Computed values

Within r2SCAN, a Zn atom (bonded to 4 O; to 5 O without the defect; 2.25 Å from the defect) at an O vacancy holding two H (charge +2; as one H on metal and a hydroxyl; the missing O was bonded to 2 In and 2 Zn; nearest metals In at 1.9 Å, Zn at 2.1 Å, Zn at 2.2 Å, In at 2.6 Å and Zn at 3.7 Å) in In-Ga-Zn oxide (amorphous, 5:1:3 metal atomic ratio) (remark: such values missed their lab check; a learned potential made the glass) is found to have a quadrupole coupling C_Q of ⁶⁷Zn of 12.3 MHz and a field-gradient asymmetry η of 0.33.